| Compound | Functional | Remark | Breaking Ta-C bond distance at the TS [angstrom] | Total net Bader charge of the adsorbed species in the TS geometry [e] | ZPE correction to Ea,fwd [eV] |
|---|---|---|---|---|---|
| the reaction TaCp(NH)* → Ta(NH)* + (Cp)* on N-terminated ε-TaN(10-11) | rev-vdW-DF2 | the saddle has no imaginary mode on a rigid slab; a much lower path may exist | 3.51 | -1.26 | -0.07 |